crystal & symmetry & system & theory & remark & result & measured \\
\hline
β-Si3N4(0001) with 6.0 NH2 and 6.0 NH per nm² & - & band of the scissor of NH2 bonded to Si (4 modes per cell) at the reacting site before the step N-H* + Hf(MeCp)2Me(OMe) → N-Hf(MeCp)2(OMe)* + CH4, 1.5 nm² cell & r2SCAN+rVV10 & such values missed their lab check in r2SCAN+rVV10 & intensity-weighted band centre (harmonic) 1530 cm-1; harmonic frequency of the deuterated isotopologue (D replacing H) 1145 cm-1 & - \\
MoSi2 & I4/mmm & (211) surface, outer planes as cut: Mo/Si/Si/Mo at depths of 0.0/0.5/0.9/1.4 Å, axes: 3.2 × 3.2 × 7.9 Å & RPBE//rev-vdW-DF2 & not checked against measurements & work function Φ 3.56 eV & MoSi2 (I4/mmm): work function = 4.73 eV \\
near-interface Si dangling bond with three Si back-bonds at HfO$_{2}$/Si(001) & - & 0.6 Å into the Si from interface 1, the upper (001) face of Si against HfO2, total charge +1, reaction: among the atoms of Si-H + H on an anion, a step that breaks Si-H and O-H and forms Si-H and O-H & r²SCAN & one path at one site in one model; the reactants have a lower arrangement; the same calculation in HSE06 missed its lab check & initial-state energy relative to the isolated neutral dangling bond, gas-phase H$_{2}$ and a hole at the Si valence-band maximum -1.01 eV & - \\
short-circuited capacitor of tetragonal P4mm BaTiO$_{3}$(001) with Co-terminated CoAl(001) electrodes & - & 16 cation planes thick, ending in TiO2 below and BaO above, CsCl-type CoAl strained to fit the film, abrupt single-domain model, polarized toward the top interface & r2SCAN+rVV10 & not checked against measurements; carriers spilled into the film in r2SCAN+rVV10, so barriers and fields reflect a pinned band edge, not the interface & zero-field polarization P$_{z}$ of the local structure in the middle of the film 25.4 μC/cm2; electric displacement field (D) at the film midplane 24.3 μC/cm2 & - \\
interstitial H in amorphous In-Ga-Zn-O with an In:Ga:Zn atomic ratio of 2:2:1 & - & q = +1, hydroxyl site: O coordinated by Zn (1.99 Å), In (2.12 Å), In (2.55 Å), next O 1.85 Å away from H & r²SCAN & a learned potential made the glass; this method's wavenumbers just missed their lab check & harmonic wavenumber of the O–H stretching mode 3345 cm-1; O-H bond length 0.984 angstrom; H Bader charge 0.62 e & - \\
amorphous SiO2 with 4.1 OH per nm² & - & reaction O-H* + SiH3(NiPr2) → O-SiH2(NiPr2)* + H2 (first ligand exchange), 1.45 nm² cell & RPBE//r2SCAN+rVV10 & not checked against measurements; includes a rearrangement after desorption; one patch of a glass that a learned potential made & energy change on desorption of the product molecule (adsorbed → gas) -0.33 eV & - \\
the gas-phase dissociation B(CH2Ph)Cl2 → B(CH2Ph)Cl + Cl & - & - & PBE0-D3(BJ)//ωB97X-D3(BJ) & not checked against measurements & D_0 5.14 eV & - \\
short-circuited capacitor of tetragonal P4mm BaTiO$_{3}$(001) with Ru-terminated RuAl(001) electrodes & - & 16 cation planes thick, ending in TiO2 below and BaO above, CsCl-type RuAl strained to fit the film, abrupt single-domain model & RPBE on r2SCAN+rVV10 geometries & not checked against measurements; the electrode is strained by up to 5.9%; carriers spilled into the film in r2SCAN+rVV10, so barriers and fields reflect a pinned band edge, not the interface; such voltages were far off in lab checks, mostly with the wrong sign & V$_{bi}$ at D = 0 (top electron barrier minus bottom) -0.41 V & - \\
Li$_{2}$La$_{2}$Si$_{3}$ & Cmcm & r²SCAN geometry, a < c < b setting & LAK & - & ρλ along the a axis at constant λ 71.5 ×10⁻¹⁶ Ω m²; (ρ₀λ)_b, constant mean free path 176 ×10⁻¹⁶ Ω m²; (ρ₀λ)_c, constant mean free path 66.7 ×10⁻¹⁶ Ω m²; ρ×λ figure of merit (constant mean free path, from the isotropic average of the conductivity tensor) 86.5 ×10⁻¹⁶ Ω m² & - \\
ruthenium interstitial in amorphous Ta$_{50}$N$_{32}$O$_{18}$ & - & geometry-optimized from the largest cavities, site average & r²SCAN & a learned potential made the glass & net atomic charge of Ru at its resting site from Bader analysis -0.57 e; volume of the Bader basin of Ru at its resting site 18.9 Å3; magnetic moment of Ru at rest 0.0 μB; distance from Ru to its nearest neighbor at rest 2.16 angstrom & - \\
CH$_{3}$C(C)C(CH$_{3}$)CO adsorbed on the Ru (10$\bar{1}$5) facet & - & - & rev-vdW-DF2 & - & smallest bond length between C of the adsorbate and Ru of the surface 1.99 angstrom; smallest bond length between O of the adsorbate and Ru of the surface 2.12 angstrom; longest carbon-carbon bond length in the adsorbate 1.51 angstrom; C-O bond length of the adsorbed species 1.35 angstrom & - \\
amorphous form of InGaZnO$_{4}$ & - & In atom (bonded to 5 O at 2.06 to 2.22 Å), defect-free, melt-quenched sample 5 & HSE06 on r2SCAN geometries & such values missed their lab check, which had only other elements; a learned potential made the glass; the sign means little, as η is near 1 & ¹¹⁵In nuclear quadrupole coupling constant (C_Q) -229 MHz & - \\
bare TiN(100) slab & - & reaction MoCp2H2 → MoH2(C5H5)* + C5H5* (MoCp2H2 = bis(cyclopentadienyl)dihydridomolybdenum) at a full inhibitor layer of acetic acid (bound by AcOH → C2H3O2* + ½ H2; 5.6 per nm²), surface cell area 1.78 nm² & rev-vdW-DF2//r2SCAN+rVV10 & not checked against measurements; from a constrained structure, not a true saddle & transition-state energy relative to the separated reactants 4.54 eV; E$_{a}$ from the adsorbed state 4.96 eV; shift of the transition-state energy by the inhibitor, inhibited less uninhibited surface, each at its best site 6.21 eV & - \\
antipolar HfO$_{2}$ (orthorhombic, Pbca, No. 61) with cation-site occupancies of 6.25% Al and 3.12% Si and a compensating O-site vacancy fraction of 1.56% & - & unstressed, disorder represented by a single Hf$_{29}$Al$_{2}$SiO$_{63}$ quasirandom cell & HSE06 on r2SCAN+rVV10 geometries & not checked against measurements & relative energy with respect to the ferroelectric Pca2_1 phase 13.7 meV per formula unit & - \\
gas-phase EI fragmentation GaFCl + e⁻ → [GaCl]⁺ + F + 2e⁻ & - & - & r2SCAN-D4//ωB97X-D3(BJ) & not checked against measurements & 0 K thermochemical threshold energy 13.10 eV & - \\
aqueous [Pb(C2H3O2)(H2O)3]⁺ & - & roughly square pyramidal, singlet, ligand bound by 2 carboxyl O; ligand, in any protonation state: acetate & ωB97M-V/SMD//B3LYP-D4 with 12 explicit outer waters & - & net IAO charge on the outer-sphere waters 0.24 e & - \\
monoclinic HfO2 & P21/c & Cr on Hf's site, charge -1, spin 3/2, about C1 symmetry, nucleus: Hf with 7 O at 2.04 to 2.24 Å, 3.09 Å from the atom with the most spin & r2SCAN on HSE06 geometries & hardly checked against measurements for such a metal; the isotropic part lacks core polarization & A$_{iso}$(¹⁷⁷Hf) 6.53 MHz; b(¹⁷⁷Hf) in A∥ = a + 2b 0.24 MHz & - \\
anatase titania & - & Y-H pair (Y$_{\mathrm{Ti}}$–H$_{\mathrm{i}}$), most stable geometry for each charge state & r²SCAN & not checked against measurements & relaxation volume in charge state 0 17.0 Å3; slope of the defect formation energy versus biaxial strain in the (001) plane (tensile positive) for charge state 0 -206 meV/%; minimum ∂E$_{form}$/∂ε over orientations, uniaxial tension along [100] with lateral relaxation, charge state 0 -126 meV/%; strain derivative of the defect formation energy for uniaxial stress along [100] (tensile strain positive), charge state 0, maximum over defect orientations -41 meV/% & - \\
gaseous Zn(Me-amd) & - & name: (N,N'-dimethylacetamidinato)zinc & binary-encounter-Bethe (BEB) theory on Hartree-Fock orbitals with an ωB97M-V threshold & not checked against measurements & total electron-impact ionization cross section Q$_{ion}$(8 eV) 0.284 Å²; total electron-impact ionization cross section Q$_{ion}$(10 eV) 0.967 Å²; total electron-impact ionization cross section Q$_{ion}$(12 eV) 1.69 Å²; total electron-impact ionization cross section Q$_{ion}$(15 eV) 3.13 Å²; total electron-impact ionization cross section Q$_{ion}$(20 eV) 6.37 Å²; total electron-impact ionization cross section Q$_{ion}$(30 eV) 11.4 Å² & - \\
m-phase Hf$_{0.5}$Zr$_{0.5}$O$_{2}$ (P21/c) with a titanium content of 6.25% of all cations & - & unstressed, disorder represented by a single Hf$_{15}$Zr$_{15}$Ti$_{2}$O$_{64}$ quasirandom cell & HSE06 on r2SCAN+rVV10 geometries & not checked against measurements & computed bandgap (counting any defect levels) 4.64 eV & - \\
dissociation of Al(N(CH$_{3}$)$_{2}$)F* into AlF* and N(CH$_{3}$)$_{2}$* on Al/Ni-terminated NiAl(110) & - & - & harmonic transition-state theory on optB88-vdW//rev-vdW-DF2 & the same calculation in rev-vdW-DF2 missed its lab check on barriers & log10 k$_{fwd}$ (s⁻¹) at 200 °C 1.1; log10 k$_{fwd}$ (s⁻¹) at 300 °C 3.1; log10 k$_{fwd}$ (s⁻¹) at 400 °C 4.5; log10 of the reverse rate constant in s⁻¹ at 300 °C, per site at unit coverages 10.4 & - \\
layered hexagonal phase of GaN with an indium cation fraction of 33.3%, constrained to stay flat & - & epitaxial constraint: wurtzite-phase (0001), biaxial strain 0%, single quasirandom configuration, Ga$_{32}$In$_{16}$N$_{48}$ & r²SCAN & not checked against measurements & lattice parameter a 3.304 angstrom; lattice constant c 5.341 angstrom & - \\
MnP-type nickel monosilicide & Pnma & He diffusing interstitially, path: the lowest for long-range travel along one line & RPBE & not checked against measurements & lowest eigenvalue of the saddle-point elastic dipole tensor relative to the orientation-averaged ground state (positive for lattice expansion) 2.3 eV; intermediate principal component of the activation elastic dipole, saddle point minus orientation-averaged ground state (positive if it expands the crystal) 4.0 eV; largest principal value of the saddle-point elastic dipole tensor relative to the orientationally averaged ground-state dipole tensor (positive for lattice expansion) 6.3 eV & - \\
polar orthorhombic ZrO$_{2}$ (space group 29) with cation-site Sr at 3.12% and compensating O vacancies on 1.56% of the O sublattice & - & (111) epitaxial film, +1% biaxial strain, alloy modeled by one Zr$_{31}$SrO$_{63}$ SQS, polarization reversal of 32 formula units along the lowest path found without constraints & r²SCAN & not checked against measurements & ferroelectric switching barrier 23.5 meV per formula unit & - \\
free-standing (011) slab of polar orthorhombic (Pca21) ZrO$_{2}$ with 8 cation layers & - & c as the polar axis, O exchanged for F on the negative surface and F⁻ adsorbed on the positive surface, 1 of each per 1×2 cell of area 76 Å² & r2SCAN+rVV10 & not checked against measurements; it may have no barrier to the lower form; only metastable & bulk-referenced out-of-plane strain between cation planes 7 and 8 (labeled from the face with positive bound polarization charge) -13.1 % & - \\
P42/nmc-phase Hf$_{0.5}$Zr$_{0.5}$O$_{2}$ whose cation sites are 6.25% La and whose anion sites are 3.12% F & - & unstressed, disorder represented by a single Hf$_{15}$Zr$_{15}$La$_{2}$O$_{62}$F$_{2}$ quasirandom cell & r²SCAN & the same calculation in r2SCAN+rVV10 missed its lab check; the tetragonal cell is distorted, and is tetragonal only on average & ε$_{r}$^S (static, mean) 43.9; smallest eigenvalue of the static ε$_{r}$ tensor at zero strain change 20.1; intermediate principal value of the clamped static dielectric tensor 46.0; largest principal low-frequency dielectric constant, clamped (fixed strain) 65.5 & - \\
initially bare Ni(100), after adsorbing 16.7 N per nm² & - & reaction NH3(g) → N(surface) + 3/2 H2(g), 0.96 nm² cell & RPBE//r2SCAN+rVV10 & r2SCAN+rVV10 missed its lab check; a rebuilt layer, which a real surface needn't reach; its electronic state is in doubt & avg. reaction energy, zero to current coverage 0.97 eV & - \\
AlH$_{3}$F adsorbed on the W (110) facet & - & - & RPBE//rev-vdW-DF2 & the same calculation in rev-vdW-DF2 missed its lab check & formation energy referenced to solid Al and gas-phase HF and H$_{2}$ -3.69 eV & - \\
pair of neutral V and Pd atoms in vacuum & - & lowest-energy state found, separate α and β spatial orbitals & scalar-relativistic r2SCAN & - & number of excess majority-spin electrons at a distance of 0.25 Å 1; number of excess majority-spin electrons at a distance of 0.3 Å 1; number of excess majority-spin electrons at a distance of 0.35 Å 1; number of excess majority-spin electrons at a distance of 0.4 Å 1; number of excess majority-spin electrons at a distance of 0.45 Å 1; number of excess majority-spin electrons at a distance of 0.5 Å 1 & - \\
the gas-phase dissociative ionization e⁻ + SbClBr → SbCl⁺ + Br + 2 e⁻ & - & - & B2GP-PLYP-D3(BJ)//ωB97X-D3(BJ) & not checked against measurements & 0 K thermochemical threshold energy 11.02 eV & - \\
gas-phase dissociation SiF3(Me-amd) → SiF3 + Me-amd & - & Me-amd: N,N'-dimethylacetamidinato & r2SCAN-D4//ωB97X-D3(BJ) & not checked against measurements & D_0 4.41 eV & - \\
Co$_{2}$Al$_{5}$ & P6$_{3}$/mmc & - & r2SCAN+rVV10//rev-vdW-DF2 & - & E$_{f}$ -0.41 eV/atom & formation enthalpy = -70 kcal/mol (298 K) \\